Calculated properties

Ti₁₀Mn₈FeRu (space group I4/mmm)
functional: BEEF-vdW
remark: doubtful: it includes the strain energy of another functional's geometry
E_f: -0.3 eV/atom